When cubic Ni$_{2}$SnO$_{4}$ (nickel tin oxide) (Fd-3m, cubic) (on the lattice of Ni2GeO4) is calculated with PBEsol+U, the magnetic moment is 0.6 μ_B/atom. We ran BEEF-vdW on rhombohedral intermetallic MnFe$_{2}$Pt (R-3m, rhombohedral) (remark: not the ground state) and found that its formation energy is 0.1 eV per atom. We ran HSE06 on Cu2ZnSnS2Se2 (Fmm2) and found that its volume is 22 Å³/atom. We ran SevenNet-0 (machine-learned potential) on rhombohedral ordered In$_{0.6}$Al$_{0.4}$P$_{0.4}$Sb$_{0.6}$ (R3m, rhombohedral) and found that its volume is 30 Å³/atom. We ran r2SCAN on wurtzite-kesterite copper zinc silicon sulfide (+1% uniaxial strain along [100]) (remark: without LO-TO splitting) and found that its highest phonon wavenumber at q = 0 (without LO–TO splitting) is 507 1/cm. We ran SevenNet-0 (machine-learned potential) on Hf5Co3 (P4/mmm) and found that its formation energy is -0.3 eV per atom. When monoclinic Li$_{2}$ScYSe$_{4}$ (lithium scandium yttrium selenide) (P2/m, monoclinic) is calculated with PBEsol (remark: without LO-TO splitting), the highest phonon wavenumber at q = 0 (without LO–TO splitting) is 300 1/cm. When trigonal ZrTaSnS$_{6}$ (zirconium tantalum tin sulfide) (P3m1, trigonal) (at 1 GPa) is calculated with rVV10, the volume is 22 Å³/atom. When orthorhombic CHfNTa (Pmma, orthorhombic) is calculated with PBEsol, the formation energy is -1.1 eV per atom. We ran r2SCAN on orthorhombic SrCdCu$_{4}$O$_{6}$ (strontium cadmium copper oxide) (Pmm2, orthorhombic) (+1.2% biaxial strain in the (001) plane) and found that its first-shell Cd bond distance (max.) is 2.547 Å and its lattice strain perpendicular to the (001) planes is -1.373 %. When tetragonal intermetallic Pd$_{2}$Au$_{2}$Zn (I4/mmm, tetragonal) is calculated with HISS, the calculated energy band gap is 0.0 eV. We ran HSE06 on orthorhombic ScZr$_{3}$N$_{4}$ (scandium zirconium nitride) (Cmmm, orthorhombic) and found that its volume is 12 Å³/atom.